DFT results

Task: estimate the r2SCAN+U+rVV10 result for Br9Fe3Na (Cc, no. 9).
Answer: Curie–Weiss temperature -148 K

Q: What does r2SCAN meta-GGA give for Cu3GaPd12 (P4/mmm, no. 123)?
A: The 4p-projected electron count per Ga site in the occupied bands is 2.0 and the occupied Ga 4p band center relative to the Fermi level is -3.96 eV.

Task: estimate the r2SCAN+U+rVV10 result for CaCl6NaV (P-31c, no. 163).
Answer: 3d-projected electron count per V site in the occupied bands 3.4, mean energy of the filled vanadium 3d states measured from the valence band edge -1.83 eV, 3p-projected electron count per Cl site in the occupied bands 5.6 and mean energy of the filled chlorine 3p states measured from the valence band edge -2.25 eV

Task: estimate the r2SCAN+rVV10 result for Tl2CaPaTe4 (P2/m).
Answer: V_zz(Ca) 0.45 ×10²¹ V/m², electric field gradient asymmetry η at the calcium nucleus 0.55, Ca quadrupolar coupling magnitude 0.444 MHz and frequency of the uppermost Ca NQR line 0.092 MHz

Q: What does r2SCAN meta-GGA give for Zr3NiPt2Zn2Al (Amm2)?
A: The plasma frequency is 3.42 eV, the Fermi-surface rms average of v_F is 3.65 ×10⁵ m/s, the bulk resistivity × electron mean free path is 17.6 ×10⁻¹⁶ Ω m², the lowest Drude plasma frequency is 1.89 eV, the maximum Drude plasma frequency is 5.10 eV and the ρ × λ (best axis) is 9.08 ×10⁻¹⁶ Ω m².

Q: What does r2SCAN meta-GGA give for Ga2Hf2Rh (C2/m, no. 12)?
A: The interband ε_2 at 3 eV is 12 and the interband ε_2 at 5 eV is 9.5.

Task: estimate the r2SCAN meta-GGA result for Nb5S2 (C2/c, no. 15).
Answer: interband ε_2 at 3 eV 20 and interband ε_2 at 5 eV 9.9

Task: estimate the r2SCAN meta-GGA result for Pt3ZnAl2 (P4/mmm).
Answer: perceptual lightness L* 73, CIELAB a* (+ red, − green) 5, color parameter b* 0.00 and CIELAB chroma C* 5

Q: What does r2SCAN+rVV10 give for As6La5Sr (C2/m, no. 12)?
A: The mean Bader basin volume V_Bader of Sr is 19.6 Å^3, the mean Bader basin volume V_Bader of La is 23.1 Å^3 and the mean Bader basin volume V_Bader of As is 36.9 Å^3.

Task: estimate the r2SCAN meta-GGA result for CrRh9VW (R3m, no. 160).
Answer: magnetic moment on the vanadium atom -0.37 μB and magnetic moment on the chromium atom 2.70 μB

Q: What does r2SCAN meta-GGA give for BIr2RhSc (P4/mmm, no. 123)?
A: The 3d-projected electron count per Sc site in the occupied bands is 1.7, the occupied Sc 3d band center relative to the Fermi level is -2.86 eV, the 4d-projected electron count per Rh site in the occupied bands is 8.2, the occupied Rh 4d band center relative to the Fermi level is -3.06 eV, the 5d-projected electron count per Ir site in the occupied bands is 7.9 and the occupied Ir 5d band center relative to the Fermi level is -3.32 eV.

Task: estimate the HSE06 hybrid DFT result for NaPdPaTe3 (Cmcm).
Answer: calculated band gap 0.94 eV

Q: What does r2SCAN meta-GGA give for IrNi3Sb8 (P2/m, no. 10)?
A: The unscreened Drude plasma energy is 3.66 eV, the lowest of the three principal unscreened plasma energies is 2.83 eV, the lowest-energy plasmon is 17.42 eV, the absorptance averaged over the solar spectrum in the opaque limit is 43 %, the light transmittance τ_v of a 10 nm layer is 14 % and the width of the hyperbolic region is 0.00 eV.

Q: What does r2SCAN meta-GGA give for Nb4PdTa4 (I4/mmm, no. 139) (remark: metallic, and in good metals electrons carry most of the heat)?
A: The ratio of bulk modulus to shear modulus is 3.03, the P-wave velocity V_P is 4.73 km s⁻¹, the transverse wave speed c_T is 2.27 km s⁻¹, the average sound velocity is 2.55 km s⁻¹, the Θ_D is 292 K and the minimum lattice thermal conductivity κ_min is 0.76 W/(m K).

Q: What does r2SCAN meta-GGA give for Fe5Hf6Ir (Cmmm, no. 65)?
A: The V/N is 15.9 Å^3/atom.

Task: estimate the r2SCAN+rVV10 result for ordered Sr0.5Ca0.5LaS2 (P2/m, no. 10).
Answer: V/N 25.0 Å^3/atom

Q: What does r2SCAN meta-GGA give for Sr3Pb(CO3)4 (R32)?
A: The V_zz(Sr) is -4.36 ×10²¹ V/m², the electric field gradient asymmetry η at the strontium nucleus is 0.25, the Sr quadrupolar coupling magnitude is 32.1 MHz, the frequency of the uppermost Sr NQR line is 5.33 MHz, the V_zz(Pb) is -6.85 ×10²¹ V/m² and the electric field gradient asymmetry η at the lead nucleus is 0.00.

Q: What does r2SCAN meta-GGA give for ClK2LiO (P4/mmm, no. 123)?
A: The electron DOS effective mass is 0.47 m0, the effective density of states in the conduction band at 300 K is 8.2e+18 cm⁻³, the energy offset of the second conduction band from the first is 2.11 eV, the effective mass (holes) is 2.2 m0, the DOS effective mass m*_DOS (holes) is 5.6 m0 and the N_v at 300 K is 3.3e+20 cm⁻³.

Q: What does r2SCAN meta-GGA give for In3Ti4Zn (P4/mmm, no. 123)?
A: The plasma frequency is 3.48 eV, the Fermi-surface rms average of v_F is 4.27 ×10⁵ m/s, the bulk resistivity × electron mean free path is 18.3 ×10⁻¹⁶ Ω m², the lowest Drude plasma frequency is 1.47 eV, the maximum Drude plasma frequency is 4.13 eV and the ρ × λ (best axis) is 12.9 ×10⁻¹⁶ Ω m².

Q: What does r2SCAN+U give for Cr3Mg2O8 (P-1, no. 2)?
A: The Cr–O nearest-neighbor distance is 1.78 Å and the Mg–O nearest-neighbor distance is 2.00 Å.

Q: What does r2SCAN meta-GGA give for C4Ti8Zn (C2/m, no. 12)?
A: The 3d-projected electron count per Ti site in the occupied bands is 2.8, the occupied Ti 3d band center relative to the Fermi level is -1.99 eV, the 3d-projected electron count per Zn site in the occupied bands is 9.9, the occupied Zn 3d band center relative to the Fermi level is -6.71 eV, the 2p-projected electron count per C site in the occupied bands is 3.4 and the occupied C 2p band center relative to the Fermi level is -3.47 eV.

Task: estimate the r2SCAN meta-GGA result for the 155Gd Mössbauer spectrum of Au3Gd3InMg2 (Amm2, no. 38).
Answer: average Mössbauer isomer shift (IS) referenced to a source in a matrix of SmPd3 0.34 mm/s

Task: estimate the r2SCAN meta-GGA result for P2S8Zn3 (P-3m1, no. 164).
Answer: basal-plane hole effective mass 1.1 m0 and c-axis hole mass m_h,c 1.0 m0

Q: What does r2SCAN+rVV10 give for BFSe (R3m, no. 160)?
A: The basal-plane hole effective mass is 0.36 m0 and the c-axis hole mass m_h,c is 32 m0.